According to DFT (r2SCAN), a Ga atom (bonded to 4 O; 3.66 Å from the defect) at interstitial H (charge -1; as H on metal; nearest metals Ga at 1.9 Å, In at 1.9 Å, Ga at 3.2 Å, Ga at 3.2 Å and Ga at 3.4 Å) in non-crystalline InGaZnO₄ (remark: not checked against measurements; a learned potential made the glass; usually not the lowest form at this charge; includes a lasting rearrangement of the glass; without the cell's charged background, about 0.2 eV higher per unit of positive charge; with the core hole its sign may differ) has an initial-state Ga 1s binding-energy shift (relative to its element's mean in the defect-free film) of 0.41 eV and an initial-state Ga 1s binding-energy shift (relative to the same atom without the defect) of -0.07 eV.